DFT results

Si3GeC4 (space group P3m1, #156); GGA-PBEsol; V/N 11 Å³/atom
Sn2SeTe, two-dimensional crystal, -2.4% biaxial strain in its plane; GGA-PBEsol; E_vac − E_CBM 3.6 eV